DFT results

[r²SCAN+rVV10] YPbCsO3 in P21/m: energy above hull = 50 meV/atom, cohesive energy = 5.21 eV/atom, density = 6.71 g/cm³, formation energy with spin-orbit coupling = -2.385 eV/atom
[r²SCAN with HSE06 band edges] berlinite (AlPO4), interstitial O, defect formation energy minimized over growth conditions: formation energy with Fermi level at valence band top (charge +2) = 2.96 eV, formation energy with Fermi level at valence band top (charge +1) = 2.20 eV, formation energy with Fermi level at valence band top (charge 0) = 3.52 eV, formation energy with Fermi level at valence band top (charge -1) = 7.46 eV, formation energy with Fermi level at valence band top (charge -2) = 11.72 eV
[HSE06] SnCdAg2Se3S in Cm, F substituting for Se, site 4b, x/a = 0.12, y/b = 0.24, z/c = 0.74: transition level above valence band (+1/0) = 0.81 eV, transition level below conduction band (+1/0) = 0.01 eV
[r²SCAN] Cu3Si(111) surface in Pm-3m, Cu3Si termination above Cu3Si: outer atoms move out from slab middle (Cu) = 0.00 Å, outer atoms move out from slab middle (Si) = 0.05 Å